First-principles data

Within HSE06 ΔSCF, an O atom (bonded to 1 H at 1.03 Å and 1 Si at 1.58 Å with an angle of 126°; bonded to the added H; 1.5 Å into the amorphous SiO2 from the interface at the C face (000-1) of 4H-SiC) at interstitial H (charge -1; 0.7 Å into the amorphous SiO2 from the interface at the C face (000-1) of 4H-SiC) in a stack of nitrided SiO2 on the polar faces of 4H-SiC (remark: atoms' shifts narrowly missed their lab check; one small model of the interface; the H stays a proton, with its electrons on the stack's own atoms) is found to have an O 1s core-level shift relative to the same atom in the defect-free structure of -1.74 eV. An O atom (of a hydroxyl; neighbours Ga at 2.00 Å (which has 6 O), Ga at 2.00 Å (5 O), Ga at 2.32 Å (5 O); H at 1.006 Å; 1.01 Å from the defect) at interstitial H (charge +1; as a hydroxyl; nearest metals Ga at 2.4 Å, Ga at 2.5 Å, Ga at 2.6 Å, Ga at 2.6 Å and Ga at 2.7 Å) in am-Ga2O3 was studied in LAK ΔSCF on r2SCAN geometries (remark: a learned potential made the glass; without the cell's charged background, about 0.2 eV higher per unit of positive charge), where its O 1s core-level shift (CLS) from the mean O binding energy in the pristine film equals 1.20 eV. A pair made of tin-site gallium and a hydrogen interstitial (Ga_Sn–H_i) in rutile SnO2 (space group P4_2/mnm, tetragonal) (charge 0, atom: O with 1 Ga at 2.02 Å and 2 Sn at 2.05 to 2.06 Å, 2.0 Å from the defect) was studied in HSE06 ΔSCF on r2SCAN geometries (remark: such values missed their lab check), where its O 1s core-level shift (CLS) referenced to the ideal bulk crystal equals -0.40 eV. Within HSE06 ΔSCF on r2SCAN geometries, a pair made of a native oxygen interstitial and a native oxygen interstitial (O_i–O_i) in monoclinic ZrO2 (space group P2_1/c, monoclinic) (charge -2, atom: O with 3 Zr at 2.08 to 2.28 Å and 4 O at 2.40 to 2.62 Å, 2.4 Å from the defect) (remark: such values missed their lab check) is found to have an O 1s core-level shift relative to the same site in the perfect crystal of -0.93 eV and an O 1s XPS chemical shift vs. the mean of all oxygen sites in the defect-free crystal of -1.18 eV. Within PBEsol ΔSCF on r2SCAN geometries, a pair made of silicon-site carbon and a lithium interstitial (C_Si–Li_i) in low quartz (SiO2) (charge +1, atom: O with 1 C at 1.43 Å, 1 Si at 1.68 Å and 1 Li at 1.95 Å, 1.4 Å from the defect) (remark: such values missed their lab check) is found to have an O 1s core-level shift (CLS) referenced to the ideal bulk crystal of 1.64 eV. An O atom (bonded to C and Al, and to Ru of the surface) of intact adsorbed AlMe2(OiPr) on (2×2)-O_hcp/Ru(0001) at θ_O = 0.25 (θ = 0.99 nm⁻²) was studied in RPBE ΔSCF on r2SCAN+rVV10 geometries (remark: not checked against measurements), where its core-level O 1s binding-energy shift (relative to O bonded to C and Al in gaseous AlMe2(OiPr), after adding the adsorbate-free surface's work function) equals -0.93 eV. Within PBEsol ΔSCF on r2SCAN geometries, an O atom (bonded to 1 Al at 1.72 Å and 1 Ru at 1.95 Å with an angle of 116°; 1.9 Å into the amorphous Al2O3 from the electrode's outer plane) in a stack of amorphous Al2O3 sandwiched between two Ru(0001) electrodes (remark: atoms' shifts narrowly missed their lab check; one small model of the interface; the stack has a lower, rebuilt form; the shift's zero is unsure by a few tenths of an eV) is found to have an O 1s core-electron binding energy shift (ΔCEBE), zeroed at the mean for amorphous Al2O3 lying 3 to 5.5 Å from the metal of -2.00 eV, an initial-state O 1s binding-energy shift, referenced to the average in the a-Al2O3 at 3–5.5 Å from the metal of -0.21 eV and an O 1s final-state shift vs. the mean BE in a-Al2O3 at 3–5.5 Å from the metal of -1.79 eV. An O atom (bonded to 1 H at 0.97 Å and 2 Si at 1.74 to 1.87 Å; bonded to the added H; 1.0 Å into the amorphous SiO2 from the interface) at interstitial H (charge +1; 1.2 Å into the amorphous SiO2 from the interface) in a stack of SiO2 on Si(110) was studied in HSE06 ΔSCF (remark: atoms' shifts narrowly missed their lab check; one small model of the interface), where its O 1s core-level shift relative to the same atom in the defect-free structure equals 3.46 eV.